amorphous Al₂O₃ surface with an OH density of 7.2 nm⁻², reaction O-H* + MoO2Cl2 → O-MoO2Cl* + HCl at a full inhibitor layer of 1-octanethiol (bound by OctSH + OH* → C8H17S* + H2O; 4.5 per nm²), less one molecule per cell,, surface cell area 1.11 nm² / r2SCAN+rVV10 (remark: not checked against measurements; one patch of a glass that a learned potential made; the slab has a lower form) / apparent activation energy relative to the separated reactants -0.13 eV / activation barrier relative to the adsorbed state 0.84 eV / reaction energy from the separated reactants to the separated products 0.16 eV
polar orthorhombic (Pca21) ZrO2 with Lu on 6.25% of the cation sites and Ta on 6.25% of the cation sites, stress-free, one quasi-random Zr28Lu2Ta2O64 cell, uniform polarization reversal with oxygen crossing the cation planes, through Pbcm / DFT (LDA) (remark: the same calculation in r2SCAN+rVV10 missed its lab check; real films switch at far lower fields) / intrinsic Ec from the steepest slope of the path (forward) 14.9 MV/cm / intrinsic coercive field from the maximum slope of the switching path, backward 15.1 MV/cm
reaction Ti(N(CH3)2)2Cp(NH)* + H* → Ti(N(CH3)2)Cp(NH)* + HN(CH3)2* on N/Ti-terminated TiN(100) / rev-vdW-DF2 (remark: this method missed its lab check) / activation barrier from reactants adsorbed at infinite separation 0.99 eV
CHC-covered Si-terminated tetragonal MoSi₂(112), supercell area of 1.24 nm² / r2SCAN+rVV10//rev-vdW-DF2 (remark: not checked against measurements; the surface itself rearranges) / integral formation energy per adsorbate at 9.7 nm⁻², CH₄(g)/H₂(g) references 3.60 eV / integral formation energy per adsorbate at 12.1 nm⁻², CH₄(g)/H₂(g) references 3.96 eV
gas-phase dissociative electron attachment e⁻ + InF3(NHMe2) → InF3⁻ + HNMe2 / r2SCAN-D4//ωB97X-D3(BJ) (remark: not checked against measurements) / reaction threshold energy from thermochemistry at 0 K -0.89 eV
O-deficient, Ba-doped monoclinic ZrO₂ (P21/c), 3.12% of cation sites holding Ba and 1.56% of O sites empty for charge neutrality, σ = 0, single SQS configuration, Zr₃₁BaO₆₃ / DFT (LDA) (remark: not checked against measurements) / energy referenced to the polar Pca21 structure -24.3 meV per formula unit
a free-standing (10-11) film of 3 cation layers cut from hexagonal (P-3m1) La2O3, indexed on a 3.9 × 3.9 × 6.1 Å cell, bare / r2SCAN+rVV10 (remark: not checked against measurements; the film left that phase as it relaxed, and what it became depends on the search) / cation layer 1 effective coordination number (layers numbered from the higher-vacuum-level side) 5.4 / cation layer 2 effective coordination number (layers numbered from the higher-vacuum-level side) 6.4 / cation layer 3 effective coordination number (layers numbered from the higher-vacuum-level side) 4.3
gas-phase reaction Cr(CO)5(CNMe) → Cr(CO)4(CNMe) + CO, CNMe: methyl isocyanide / ωB97M(2)//PBE0-D3(BJ) (remark: this method missed its lab check) / BDE at 298 K 185.0 kJ/mol